Computed values

MgZnO2 (P4/mmm) was studied in HSE06 hybrid DFT (remark: doubtful: it includes the strain energy of another functional's geometry), where its energy relative to the composition-weighted average of MgO and ZnO in their Fm-3m forms equals -3.807 meV/atom.